DFT results

BHOC(CH3)(CHC(CH3)(O))* → BOC(CH3)(CHC(CH3)(O))* + H* on Ir(100) was studied in rev-vdW-DF2 (remark: the saddle is mainly another motion than the bond's breaking), where its breaking B-H bond distance at the TS equals 1.23 Å, its magnitude of the TS imaginary frequency with the slab atoms held fixed equals 246 cm⁻¹, its net charge on the adsorbate at the saddle point (Bader partitioning) equals -0.23 e and its ΔE_ZPE‡ for the forward reaction equals -0.05 eV.